First-principles data

HSE06 on r2SCAN geometries gives an In atom (neighbours O at 2.13, 2.14, 2.15, 2.17, 2.23 and 2.51 Å; nearest metal Zn at 2.99 Å; 3.74 Å from the defect) at an O vacancy (charge +1; the missing O was bonded to 2 In, 1 Ga and 1 Zn; nearest metals Ga at 1.9 Å, Zn at 2.0 Å, In at 2.2 Å, In at 2.3 Å and Ga at 3.7 Å) in amorphous InGaZnO4 (cooled at 270 K/ps) (remark: not checked against measurements; a learned potential made the glass; it may ionize in a larger cell; this method's Ga and In couplings were 30 to 70% too small in two measured radicals; the isotropic part lacks core polarization; this form is never the stable one in HSE06) a ¹¹⁵In isotropic hyperfine coupling constant of 185 MHz, a ¹¹⁵In A-tensor principal value (smallest by absolute value) of 183 MHz, a principal value of A(¹¹⁵In) with the second-largest magnitude of 183 MHz and a principal ¹¹⁵In hyperfine coupling constant of greatest magnitude of 189 MHz.